Computed values

Formula  Symmetry  System  Theory  Remark  Result
CuPt-ordered Ga2PAs  -  at 2 GPa  GLLB-SC  -  direction-averaged hole mass mh (harmonic mean) 0.187 m0
C3H9ClSi  P21/m  at 4 GPa  r2SCAN+D3(BJ)  -  direction-averaged hole mass mh (harmonic mean) 1.422 m0
Cs4Rb4ZnHgBi4  #12  at 1.5 GPa  r2SCAN+D3(BJ)  doubtful  direction-averaged hole mass mh (harmonic mean) 1.063 m0
Al2TeS4  #12  +1.5% shear strain between [010] and [100]  rev-vdW-DF2  -  direction-averaged hole mass mh (harmonic mean) 0.836 m0; strain energy per atom 0.130 meV atom⁻¹; shear stress σs 0.121 GPa
PbB2S4  I422  on the lattice of PbB2Se4  TASK  -  direction-averaged hole mass mh (harmonic mean) 0.620 m0
AgLiAl2Te4  #82  -  SG4  -  direction-averaged hole mass mh (harmonic mean) 0.370 m0
Cu2Ga2S3Te  C2  -  DFT-LDA  -  direction-averaged hole mass mh (harmonic mean) 0.278 m0
Na2CdBr4  #65  -1.5% uniaxial strain along [001]  HSE  doubtful  direction-averaged hole mass mh (harmonic mean) 1.625 m0
NaCuSe  #67  -  GGA-PBEsol  -  direction-averaged hole mass mh (harmonic mean) 1.137 m0; arithmetic mean of the Voigt and Reuss shear moduli 6.33 GPa; E_VRH 17.45 GPa; ν (Hill average) 0.378; polycrystalline longitudinal elastic wave velocity vl 2.929 km s⁻¹
C2HgN2Te2  #12  -  DFT-LDA  -  direction-averaged hole mass mh (harmonic mean) 0.829 m0
Na2PdCl6  #148  -  vdW-DF-cx  doubtful  direction-averaged hole mass mh (harmonic mean) 1.493 m0
Ag2PdF3Br  #38  -  rMGGAC  -  direction-averaged hole mass mh (harmonic mean) 1.745 m0
C4H5IN2O  #2  at 4 GPa  r2SCAN+D3(BJ)  -  direction-averaged hole mass mh (harmonic mean) 2.421 m0
BaSn2Te3  #164  -  r²SCAN  -  direction-averaged hole mass mh (harmonic mean) 0.206 m0
Fe2BiNbO6  R3  -  r2SCAN+rVV10  doubtful  direction-averaged hole mass mh (harmonic mean) 3.442 m0
XeBr2  #139  -  r2SCAN+D3(BJ)  doubtful  direction-averaged hole mass mh (harmonic mean) 3.462 m0
C2N2S3  #62  at 4 GPa  optPBE-vdW  -  direction-averaged hole mass mh (harmonic mean) 1.937 m0
Na2ThSb2  #164  +2.25% shear strain between [1-100] and [11-20]  HISS  -  direction-averaged hole mass mh (harmonic mean) 0.317 m0
CsHgInCl6  #149  -  TASK  doubtful  direction-averaged hole mass mh (harmonic mean) 5.558 m0
Li2CaMgBr6  #146  -  vdW-DF  -  direction-averaged hole mass mh (harmonic mean) 1.101 m0
Mg4Zn4TeSSe6  #8  -  GGA-PBEsol  -  direction-averaged hole mass mh (harmonic mean) 0.344 m0
Cu4Mg2SiGeS8  #38  -  DFT-LDA  -  direction-averaged hole mass mh (harmonic mean) 0.533 m0
InSc4N5  #87  +1.5% biaxial strain in the (001) plane, other dimensions held  optB88-vdW  -  direction-averaged hole mass mh (harmonic mean) 0.446 m0
RbAu2As  Cmcm  -  DFT-LDA  -  direction-averaged hole mass mh (harmonic mean) 0.512 m0
MgLi2GeS4  #121  on the lattice of MgLi2SnS4  GGA-PBEsol  -  direction-averaged hole mass mh (harmonic mean) 1.594 m0; arithmetic mean of the Voigt and Reuss shear moduli 17.83 GPa; E_VRH 45.26 GPa; elastic stiffness constant C11 53.31 GPa; elastic stiffness constant C12 30.77 GPa
B4N3P  #38  -  v2-sregTM  -  direction-averaged hole mass mh (harmonic mean) 0.293 m0
C12H12S4  #14  at 6 GPa  r2SCAN+D3(BJ)  -  direction-averaged hole mass mh (harmonic mean) 0.571 m0
La3NbO7  #62  +1.2% biaxial strain in the (100) plane  GGA-PBEsol  doubtful  direction-averaged hole mass mh (harmonic mean) 3.223 m0
Cs2Sn2STe2  C2/m  -  AK13  -  direction-averaged hole mass mh (harmonic mean) 0.227 m0
GeTiO4  #5  on the lattice of GeSiO4  r²SCAN  doubtful  direction-averaged hole mass mh (harmonic mean) 4.151 m0
RbCaH3  #221  +0.8% biaxial strain in the (001) plane  r²SCAN  doubtful  direction-averaged hole mass mh (harmonic mean) 1.693 m0
Ge2H12B2N2  #14  at 2 GPa  MS-PBEl  -  direction-averaged hole mass mh (harmonic mean) 1.361 m0